{"formula": "BaCu2As2", "sg": "#129", "xc": "HSE06", "remark": "without LO-TO splitting", "top zone-centre optical mode [cm⁻¹]": 178}
{"formula": "BaWF6", "sg": "#225", "case": "+2% uniaxial strain along [001], other dimensions held", "xc": "PBEsol", "remark": "without LO-TO splitting", "top zone-centre optical mode [cm⁻¹]": 616}